DFT results

We ran r2SCAN+D3(BJ)-ATM+SOC on a neutral vacancy on the platinum sublattice (VPt) in Ru₂PtGa₃ intermetallic [P4/mmm] (24-site supercell, all Δμ = 0 relative to the elemental phases) and found that its formation energy is 1.2 eV.